Q: What does DFT-r2SCAN give for monoclinic Hf0.25Zr0.75O2 (P21/c) alloyed with Ti at 3.12% of the metal sites (unstressed, disorder represented by a single Zr24Hf7TiO64 quasirandom cell) (remark: not checked against measurements)?
A: The mean optical permittivity is 4.84.

Task: estimate the harmonic transition-state theory on RPBE//rev-vdW-DF2 result for the reaction MoO(OH)I2* → MoOI2* + OH* on Mo(111) (remark: a bond is so stretched that an adsorbate may be little more than its pieces).
Answer: log10 of the backward rate constant in s⁻¹ (300 °C, per site at unit coverages) 11.9

Task: estimate the r²SCAN+rVV10 result for the polar Pca2₁ phase of HfO2 with 12.5 cat.% Y and compensating vacancies on 3.12% of O sites ((111) layer under equibiaxial strain of +2%, one Hf28Y4O62 special quasi-random cell, domain-wall-free polarization reversal through the tetragonal phase).
Answer: volume per cation site (at the transition state) 34.35 Å³ and calculated band gap (at the transition state) 4.40 eV

Q: What does transition-state theory on r²SCAN+rVV10 give for the reaction Si-O + H2S → Si-SH + H-O of one molecule with one Si-O bond in amorphous SiOCN with 11 at.% H (Si40O40N18C10H14 model) (breaking one 1.63 Å bond, chosen for its low saddle-point energy, between an attacked Si with 4 O ligands and a leaving O linking 2 Si at an angle of 156°) (remark: not checked against measurements; the glass is a bond-switching model; no tunnelling or back reaction)?
A: The log10 of the prefactor in s⁻¹ (including the zero-point term, 25 °C) is 10.8, the log10 of the rate constant in s⁻¹ (once the molecule is beside the bond, 400 °C) is -1.2, the log10 of the rate per bond in s⁻¹ (in equilibrium with the gas at 1 bar, 400 °C) is -3.0, the log10 of the prefactor in s⁻¹ (including the zero-point term, 400 °C) is 10.4, the log10 of the rate constant in s⁻¹ (once the molecule is beside the bond, 900 °C) is 3.6 and the log10 of the rate per bond in s⁻¹ (in equilibrium with the gas at 1 bar, 900 °C) is 0.5.